{"formula": "Ag3Sc3Te8Ti", "sg": "#166", "xc": "r2SCAN+rVV10", "bare Sommerfeld coefficient [mJ/(mol K²)]": 2.1}
{"formula": "CoIrBi6", "sg": "C2/m", "xc": "r2SCAN+rVV10", "bare Sommerfeld coefficient [mJ/(mol K²)]": 0.88}